Computed values

Calculations on thermal ALD of Ir on Ir(111) using Ir(CH2CHCH2)(CO)3 and HCHO (doses: 10 Pa for 2 s then 100 Pa for 10 s, with 5 s purges) with a mean-field microkinetic model on RPBE//rev-vdW-DF2 (worse than guessing on published processes) (remark: this model missed its lab check; the model has no sink for the precursor's carbon, so any that stays limits growth; self-limited growth, with solid C favoured) yield a net number of Ir atoms deposited per unit area per cycle at 200 °C of 3.5 atoms/nm².